First-principles data

## substitutional B on the Si site with added H near the SiO<sub>2</sub>/Si(001) interface, 0.6 Å into the Si from interface 1
HSE06 hybrid DFT results
remark: one site in one model; not checked against measurements
binding energy E<sub>b</sub> (> 0 if bound) with respect to the H interstitial 7.1 Å deep in Si, for E<sub>F</sub> at the Si VBM: 1.82 eV
energy required to move the bound H to an interstitial site 7.1 Å into the Si when the Fermi level lies at mid-gap of Si: 2.38 eV
energy gained on trapping H from an interstitial site 7.1 Å deep in the Si with E<sub>F</sub> at the bottom of the Si conduction band: 1.79 eV